Calculated properties

An inhibitor layer of butanoic acid (bound by nPrCOOH + OH* → C4H7O2* + H2O) on OH-terminated amorphous SiO2 (4.1 OH nm⁻²) (1.45 nm² supercell, coverage of 0.7 molecules/nm²) was studied in r2SCAN+rVV10 (remark: one patch of a glass that a learned potential made; the slab has a lower form), where its HOMO level of the slab relative to vacuum equals -7.79 eV and its lowest unoccupied eigenvalue of the slab, aligned to the vacuum level equals -1.94 eV.
Within r2SCAN+rVV10, the etch step (*Si)SiBr3 + H2O(g) → *SiH + SiBr3(OH)(g) (H2O breaking the last Si-Si back bond) on (111) surface of silicon with every outermost atom terminated by a single hydrogen atom (cell area 1.15 nm²) (remark: its k-points omit Γ, so the gap may be too wide) is found to have a pre-reaction highest occupied energy level of the slab with respect to vacuum of -5.34 eV, a lowest unoccupied level of the slab relative to the vacuum level before reaction of -3.91 eV and a position of the slab's highest occupied electronic level after the step and loss of any gaseous product (vacuum level set to zero) of -5.05 eV.
Within r2SCAN+rVV10, the etch step (*N)SiF3 + FNO(g) → *N(NO) + SiF4(g) (FNO breaking the last Si-N back bond; once the site has reacted with 2 HF) on amorphous Si3N4 with 4.3 × 10¹⁴ F/cm² and 4.3 × 10¹⁴ NH/cm² (initial d(Si-F) = 1.57, 1.58, 1.58 Å and d(Si-N) = 1.67 Å at the reacting Si, 1.67 Å bond broken, cell area 1.16 nm²) (remark: its edge-sharing tetrahedra may be unusually reactive; one patch of a glass that a learned potential made; one site of one small amorphous model; the surface is metastable, as it has a lower form) is found to have a position of the slab's highest occupied electronic level after the step and loss of any gaseous product (vacuum level set to zero) of -6.36 eV, a lowest unoccupied eigenvalue of the reacted slab, referenced to the vacuum level, with no gas-phase products present of -3.55 eV and a shift in the out-of-plane dipole per cell relative to the pre-step surface (positive toward vacuum, after reaction and loss of any volatile product) of -0.20 e Å.
hydroxylated monoclinic HfO2(001), with 7.6 bridging OH per nm², after replacing 3.8 OH per nm² by Cl (1.05 nm² cell) was studied in HSE06//r2SCAN+rVV10, where its slab VBM vs. vacuum equals -8.20 eV and its slab EC relative to the vacuum level equals -2.72 eV.
Within r2SCAN+rVV10, the etch step CH2F2(g) → CH2F (on 1 O) + F (on 1 Al) (CH2F2 breaking its C-F bond) on bare (0001)-oriented α-Al2O3 surface (cell area 1.37 nm²) is found to have a pre-reaction highest occupied energy level of the slab with respect to vacuum of -6.70 eV, a lowest unoccupied level of the slab relative to the vacuum level before reaction of -1.34 eV and a change in outward dipole moment per cell from the initial surface to the transition state of -0.13 e Å.
Within r2SCAN+rVV10, the etch step (*Ge)(*GeH)(*Si)Si(OH) + HBr(g) → (*GeH)(*Si)SiBr(OH) + *GeH (HBr breaking the Si-Ge back bond) on Si0.5Ge0.5(100), with OH on each dimer's Si and H on its Ge, on alternate sides of the row (at the Si that starts bonded to O at 1.66, Si at 2.36, Ge at 2.39 and Ge at 2.47 Å, whose 2.39 Å bond breaks, 1.22 nm² cell) (remark: its k-points omit Γ, so the gap may be too wide; one random arrangement of the alloy) is found to have a pre-reaction highest occupied energy level of the slab with respect to vacuum of -4.72 eV and a lowest unoccupied level of the slab relative to the vacuum level before reaction of -3.24 eV.
The etch step (*Ge)2(*GeCl)GeCl + H2O(g) → (*Ge)2GeCl(OH) + *GeHCl (H2O breaking the Ge-Ge dimer bond) on (2×1) Ge(100) with one chlorine atom chemisorbed on each atom of the surface dimers (cell area 1.28 nm²) was studied in r2SCAN+rVV10 (remark: its k-points omit Γ, so the gap may be too wide), where its pre-reaction highest occupied energy level of the slab with respect to vacuum equals -6.41 eV and its lowest unoccupied level of the slab relative to the vacuum level before reaction equals -5.10 eV.